Calculated properties

ScInAl2N4 (space group P3m1) | PET-OMAD-S (machine-learned potential) | lowest optical phonon at the zone centre (negative if imaginary) 44.92 cm⁻¹
SiGe (space group P21/m), +2% biaxial strain in the (001) plane, other dimensions held | MACE-MPA-0 (machine-learned potential) | lowest optical phonon at the zone centre (negative if imaginary) 91.61 cm⁻¹
cubic K3Bi (space group Fm-3m) | DFT-LDA | lowest optical phonon at the zone centre (negative if imaginary) 59.88 cm⁻¹
tetragonal yttrium lutetium aluminum oxide YLuAl₂O₆ (space group I4̄2m), at a pressure of 15 GPa | DFT (PBE) | lowest optical phonon at the zone centre (negative if imaginary) -183.3 cm⁻¹